When the band of the rock of CH3 bonded to N (mixed with the antisymmetric deformation of CH3 bonded to N; the highest in wavenumber of 3 such; one mode per cell) at the reacting site before the step O-Hf(C5H5)(NMe2)(OH)* + H2O → O-Hf(C5H5)(OH)2* + HNMe2 (earlier: HfCp(NMe2)3 binds at O-H and loses NMe2 as HNMe2, then H2O replaces the grafted group's NMe2 with OH, releasing HNMe2) on α-cristobalite SiO2(101) with 4.9 single silanols per nm² (1.6 nm² cell) is calculated with GGA-PBEsol (remark: not checked against measurements), the out-of-plane IR intensity per cell is 7.4 km/mol.

When the band of the rock of CH3 bonded to Si (the higher in wavenumber of 2 such; 2 modes per cell) at the reacting site after the step N-H* + SiMe3(NMe2) → N-SiMe2(NMe2)* + CH4 on β-Si3N4(0001) surface terminated with 6.0 NH2 and 6.0 NH per nm² (1.5 nm² surface cell) is calculated with GGA-PBEsol (remark: not checked against measurements; the product may have lower forms; rough, from few k-points), the total in-plane IR intensity per cell (both components added) is 250 km/mol.

When the band of the umbrella of CH3 bonded to Ga (one mode per cell) at the reacting site after the step O-GaMe2* + H2O → O-GaMe(OH)* + CH4 (earlier: GaMe3 binds at O-H and loses Me as CH4) on amorphous InGaZnO4 with 6.9 OH per nm² (1.2 nm² cell) is calculated with r2SCAN+rVV10 (remark: not checked against measurements; one small patch, and a learned potential made the glass; the product may have lower forms), the out-of-plane IR intensity per cell is 3.8 km/mol.

When the band of the Si-Si stretch of Si bonded to three C and Si (mixed with the motion of the slab's own bonds; one mode per cell) at the reacting site after the step Si-H* + SiMe3(NMe2) → Si-SiMe3* + HNMe2 on H-passivated Si(100)-2×1 surface made up of H–Si–Si–H dimers (1.2 nm² surface cell) is calculated with r2SCAN+rVV10 (remark: not checked against measurements; the product may have lower forms; less sure, as it couples to atoms that were held), the out-of-plane IR intensity per cell is 0.2 km/mol.

When the band of the O-H stretch of OH bonded to two Al (one mode per cell) at the reacting site before the step O-SiMe3* + Al2Me6 → O-Al2Me5* + SiMe4 (earlier: SiMe3(NMe2) binds at O-H and loses NMe2 as HNMe2) on OH-terminated α-Al2O3(0001) with 15.3 bridging OH nm⁻² (1.4 nm² surface cell) is calculated with rev-vdW-DF2 (remark: not checked against measurements), the out-of-plane IR intensity per cell is 20 km/mol.